DFT results

When FrRuCl6 (R-3) is calculated with HSE06 (remark: not the ground state), the formation energy per atom is -0.96 eV atom⁻¹.

When ScGaO3 (Pcca) is calculated with HSE06, the formation energy per atom is -2.77 eV atom⁻¹.

We ran PET-OMat-S (machine-learned potential) on Mn$_7$Al$_2$ (No. 164) and found that its formation energy per atom is -0.16 eV atom⁻¹.

When ordered Cd$_{0.8}$Hg$_{0.2}$S (No. 160) is calculated with WC (remark: doubtful: it includes the strain energy of another functional's geometry), the formation energy per atom is -0.56 eV atom⁻¹.

We ran LDA on ZrNiCuAl (No. 164) and found that its formation energy per atom is -0.53 eV atom⁻¹.

When Ti$_5$Cu (No. 65) is calculated with r²SCAN+rVV10, the formation energy per atom is 0.04 eV atom⁻¹.

We ran LDA on Mg3Au2In (P4/mmm) and found that its formation energy per atom is -0.47 eV atom⁻¹.

We ran HSE06+D3(BJ) on ZrSHCl (R3m) and found that its formation energy per atom is -1.58 eV atom⁻¹.